Calculations on a nanosheet of LuSbI6 in C2, #5 (1-layer) with HISS yield a calculated smallest direct gap of 3.674 eV.
Calculations on a neutral Te-on-Pb antisite (next to 3 Se and 3 Te) in Pb4SSeTe2 in R-3m (32-atom cell) with evGW0@r2SCAN yield a calculated widest gap near the Fermi level of 0.454 eV and a calculated gap between filled and empty levels of 0.454 eV.
Calculations on PrGeSi in Imma, #74 with HISS yield a calculated band gap of 0.0 eV.
Calculations on a Zn substitutional on Au (site 2 of 2) in Sc5ZrAu4 in P4/mmm, #123 (1 in every 16 substituted) with MACE-MPA-0 (machine-learned potential) yield a substitution energy of 0.8 eV.
Calculations on Mg2Zn5FeSe4Te4 in Cm, #8 (near pair) with PBEsol (remark: doubtful: the cells may differ in a second way, such as a distortion that only some of them made, so their differences needn't come from the stated change) yield an interaction energy of the pair (negative for attraction) of -0.038 eV.
With r2SCAN, we obtain for Ti2MoFe (110) in P4/mmm, #123 (6.4 Å thick) (remark: doubtful) a net moment of 0.3 μB per atom.
Calculations on C substituting for N (site 3 of 3) in WMo4N5 in P-6m2 (1 in 20) with PBEsol+U yield a density of states within about 0.4 eV of the Fermi level of 0.544 states/eV per atom.
Calculations on a neutral Sb interstitial in Sb8Te3 in C2/m (33-atom cell, Sb-rich) with HSE06+D3(BJ) (remark: doubtful: it includes the strain energy of another functional's geometry) yield a defect formation energy of 1.6 eV.
Calculations on the (001) face of CdAs2 (cadmium diarsenide) in P21/c, #14 (4.1 Å thick) with HSEsol yield an electron affinity of 4.5 eV.
Calculations on VRh2Ga (100) in I4/mmm, #139 (5.9 Å thick) with HISS (remark: doubtful) yield a work function of 4.3 eV.
Calculations on neutral H in an interstitial position in Co6ZrSi4 in P-6m2, #187 (33-atom supercell, referenced to the pure elements) with r2SCAN+rVV10 yield a defect formation energy of 0.5 eV.
With BEEF-vdW, we obtain for a neutral N antisite on the C site in Hf2Nb4CN5 in P3m1, #156 (48-atom supercell, referenced to the pure elements) (remark: doubtful: it includes the strain energy of another functional's geometry) a defect formation energy of -1.4 eV.
Calculations on a neutral Si monovacancy (site 7 of 8) in SnGe5Si8 in Cm, #8 (28-atom supercell) with PBEsol yield a calculated gap between filled and empty levels of 0.000 eV.
Calculations on the (10-10) surface of Li2IrSi3 in P63/mmc (4.3 Å film) with r2SCAN yield a mean distance to the nearest neighbour of 2.537 Å, a distance between the film's outermost nuclei of 3.311 Å and a shortest distance between two atoms of 2.400 Å.
Calculations on ordered Cs0.4Li0.6At in C2/m, #12 with PBEsol yield an energy of formation of -1.3 eV per atom.
Calculations on Mg2ScZn (100) in I4/mmm, #139 (11.3 Å thick) with HSE06 (remark: doubtful: it includes the strain energy of another functional's geometry) yield a surface energy of 1.1 J/m².
With r2SCAN, we obtain for a Ti substitutional on Hf in ScHfPt4In2 in P-6m2, #187 (1 in every 4 substituted) a density of states within about 0.4 eV of the Fermi level of 0.509 states/eV per atom.
Calculations on Au2Ag3In2 (100) in C2/m, #12 (9.6 Å thick) with r2SCAN+SOC (remark: doubtful: it includes the strain energy of another functional's geometry) yield a surface energy of 0.8 J/m².
With r2SCAN, we obtain for Mo4GaGeC2 (11-20) in P-6m2, #187 (7.7 Å thick) a work function of 4.3 eV.
With r2SCAN, we obtain for ordered Sn0.1Ge0.9 in I-4m2, #119 a lattice constant a of 4.077 Å and a lattice constant c of 28.87 Å.
With PBEsol, we obtain for a Cr substitutional on Rh in Rb2K2RhO4 in C2/m, #12 (1 in every 4 substituted) (remark: doubtful: the moment doesn't fit the electron count, so bands are partly filled on this k-mesh) a net spin moment of the cell of 8.699 μB and a largest spin moment on one atom of 1.311 μB.
With r2SCAN, we obtain for Sn substituting for Ga (5-fold site) in LaIrPtGa2 in Cmme (1 in 12) a density of states within about 0.4 eV of the Fermi level of 0.506 states/eV per atom.
With HSE06, we obtain for a Fe substitutional on Mo (next to 12 Al) in TiMo2Al8 in Cm, #8 (1 in every 10 substituted) a density of states within about 0.4 eV of the Fermi level of 0.302 states/eV per atom, a spin polarisation near the Fermi level of 2.00 %, a net spin moment of the cell of 2.406 μB and a largest spin moment on one atom of 2.767 μB.
With r2SCAN, we obtain for Cu3ZnAl2 (001) in Imma, #74 (12.5 Å thick) a mean distance to the nearest neighbour of 2.529 Å, a distance between the film's outermost nuclei of 10.60 Å and a shortest distance between two atoms of 2.515 Å.
Calculations on perovskite rubidium copper trifluoride in I4/mcm, #140 with HSE06 (remark: doubtful: it includes the strain energy of another functional's geometry) yield an energy of formation of -2.1 eV per atom.
Calculations on RuPtNiAl3 (110) in P4mm, #99 (8.6 Å thick) with PBEsol yield a surface energy of 1.8 J/m².
Calculations on an As substitutional on C in Y2CBr2 in R-3m, #166 (1 in every 7 substituted) with r2SCAN+D3(BJ) yield a lattice constant a of 3.795 Å, a lattice constant c of 29.16 Å, a mean distance from the doped site to its 6 nearest neighbours of 2.766 Å and a change in volume per atom of 2.531 %.
With r2SCAN, we obtain for TiRuPtAl (110) in P4mm, #99 (11.1 Å thick) a density of states within about 0.2 eV of the Fermi level of 0.360 states/eV per atom.
With PBEsol, we obtain for CrPt5 (101) in P4/mmm, #123 (10.6 Å thick) (remark: doubtful) a work function of 5.3 eV.
With PBEsol, we obtain for a Ge substitutional on O in Ca4IrO6 in R-3c, #167 (1 in every 24 substituted) a calculated widest gap near the Fermi level of 1.323 eV and a calculated gap between filled and empty levels of 0.000 eV.
Calculations on Rb2NaRhCl6 (10-10) in P-3m1, #164 (12.0 Å thick) with r2SCAN yield an ionization potential of 5.6 eV.
With r2SCAN, we obtain for a Nb substitutional on Ti (site 1 of 5) in TiAl (titanium monoaluminide) in P3m1, #156 (1 in every 20 substituted) a density of states within about 0.4 eV of the Fermi level of 0.818 states/eV per atom.